We ran transition-state theory on r²SCAN+rVV10 on a single cobalt adatom on ruthenium (0001) subjected to 1.5% in-plane biaxial compression (remark: not checked against measurements) and found that its hop frequency per pathway in the easiest direction at 25 °C is 4.1e+09 s⁻¹, its hop frequency per pathway in the easiest direction at 100 °C is 1.5e+10 s⁻¹ and its hop frequency per pathway in the easiest direction at 250 °C is 6.4e+10 s⁻¹. We ran r2SCAN on an O interstitial near the SiO2/GaN(1-100) interface (5.4 Å into the GaN from interface 1, bonded to 4 Ga at charge +2, bonded to 1 Ga + 1 N at charge 0, Fermi level at the VBM of GaN, against O2 molecules) (remark: one site in one model; not checked against measurements) and found that its E_form(q = 0) is 1.43 eV. When a Ga atom (bonded to 4 O; 3.94 Å from the defect) at interstitial H (charge -1; as a hydroxyl; nearest metals Zn at 2.2 Å, Zn at 2.4 Å, Ga at 2.5 Å, Ga at 3.0 Å and Ga at 3.0 Å) in non-crystalline Ga-Zn oxide of metal composition Ga:Zn = 1:1 is calculated with r2SCAN (remark: not checked against measurements; a learned potential made the glass; metals trap two of the electrons; includes a lasting rearrangement of the glass; without the cell's charged background, about 0.2 eV higher per unit of positive charge; with the core hole its sign may differ), the initial-state Ga 1s core-level binding energy shift relative to the Ga average in the defect-free film is 0.09 eV and the change in the atom's initial-state Ga 1s binding energy on introducing the defect is -0.10 eV. We ran r²SCAN+rVV10 on a free-standing (110) film of 10 cation layers cut from rock salt (Fm-3m) AlN (2×2 cell, with 5 H2O taken up on each face per 46 Å² cell) (remark: not checked against measurements) and found that its E_rel (refs. bulk P63mc WZ and free H2O, 0 K) is -102.1 meV per cation and its energy of the parent crystal relative to bulk wurtzite (P63mc) is 289.1 meV per cation. We ran r²SCAN molecular dynamics on one impact of a neutral 5 eV F atom on bare TiN(100) (incident along the normal, aimed at a point 0.1 Å from the highest Ti atom, on a line that passes 0.10 Å from Ti 0.2 Å below the top and 0.10 Å from N 2.2 Å below the top, slab at 0 K) (remark: one trajectory, not a mean) and found that its maximum depth d_max of F below the topmost host atom (negative above it) is -1.17 Å, its minimum over time of the distance from the projectile to the nearest N atom is 2.42 Å and its minimum over time of the distance from the projectile to the nearest Ti atom is 1.28 Å. When cubic cadmium telluride (CdTe) [#216] ((110)[1-10] shear loading, all other σ_ij = 0) is calculated with r2SCAN, the relative change in shear-plane spacing at 1.4% shear strain is 0.0 %, the relative change in shear-plane spacing at 3.5% shear strain is -0.1 %, the relative change in shear-plane spacing at 7% shear strain is -0.3 %, the relative change in shear-plane spacing at 10.5% shear strain is -0.7 %, the relative change in shear-plane spacing at 14% shear strain is -1.3 % and the relative change in shear-plane spacing at 17.5% shear strain is -2.0 %. We ran PBEsol on the band of the O-C stretch of CH3 bonded to O (mixed with the Si-O stretch of O bonded to C and Si; 8 modes per cell) on OCH3-terminated α-cristobalite SiO2(101) (4.9 OCH3/nm²) (1.6 nm² supercell) (remark: not checked against measurements; rough, from few k-points) and found that its sum of the two in-plane components of the infrared intensity per cell is 210 km/mol. We ran PBE0-D3(BJ)/SMD//B3LYP-D4 on rupture of the silicon–carbon bond of the low-k organosilicate model compound Si(OH)3-CH3 by the HF2⁻ anion in an aqueous medium (no explicit water beyond the model, etchant concentration 1 mol·L⁻¹, associative mechanism) (remark: this method missed its lab check; with so few waters the separated reactants lie too high, so the etchant seems too reactive) and found that its Gibbs energy change ΔG for forming the prereaction complex from the separated reactants at 25 °C is -6.5 kJ/mol, its first transition-state free energy referenced to the reactants at infinite separation (silicon–fluorine bond formation, 25 °C) is 60.3 kJ/mol, its free energy ΔG of the reaction intermediate referenced to infinitely separated reactants (adduct, 25 °C) is 33.4 kJ/mol, its G_rel(TS2) at 25 °C (Si–C bond rupture and H transfer, separated reactants = 0) is 140.2 kJ/mol and its ΔG_PC relative to isolated reactants (T = 25 °C) is -96.9 kJ/mol. We ran HSE06 ΔSCF on r²SCAN+rVV10 geometries on a C atom (bonded to H and 2 C, and to Si of the surface) of intact adsorbed Pt(MeCp)Me3 on bare (100)-oriented silicon surface with asymmetric dimers in a primitive (2×2) pattern (adsorbed at a surface density of 0.85 × 10¹⁴ per cm²) (remark: not checked against measurements; partly dissociated, with a bond stretched by over 18%; at best metastable, as a reacted form is lower) and found that its core-level C 1s binding-energy shift (relative to C bonded to H, 2 C and Pt in gaseous Pt(MeCp)Me3, 1.41, 1.43 and 2.33 Å from its heavy neighbours) is -0.89 eV. We ran r2SCAN on cubic gallium antimonide (GaSb) [#216] (uniaxial tension along [111] superimposed on a constant hydrostatic pressure of 8 GPa, other stress components relaxed, stress and strain relative to the hydrostatic state) and found that its σ_true at 15% tensile strain is 15.8 GPa, its σ_true at 17.5% tensile strain is 16.9 GPa, its σ_true at 20% tensile strain is 17.3 GPa, its σ_true at 22.5% tensile strain is 17.3 GPa and its σ_true at 25% tensile strain is 16.7 GPa. When the reaction Rh(CH2CHCH2)(CO)2* → Rh(CH2CHCH2)(CO)* + CO* on Rh(111) precovered with 7.9 O per nm² (1.01 nm² cell) is calculated with harmonic transition-state theory on r²SCAN+rVV10//rev-vdW-DF2 (remark: the same calculation in rev-vdW-DF2 missed its lab check on clean surfaces' barriers; the saddle has no imaginary mode on a rigid slab; the layer rearranges into a higher form than its reference, and a lower one may exist; the search may have missed a lower arrangement of the layer; the slab's lower magnetic state isn't used; may be too fast, as any rise to the separated fragments isn't counted), the log₁₀ of the reaction probability per gas-surface collision at 300 °C, without blocking by the layer is 0.0. When a freestanding (111) thin film (t = 1.13 nm) of cubic platinum (Pt) [#225] (5-atomic-layer slab, ordered F adsorption on the top side at a coverage of 7.5 × 10¹⁴ atoms/cm²) is calculated with PBEsol, the electronic density of states D(E_F) per atom of the conducting material is 2.19 states/(eV atom).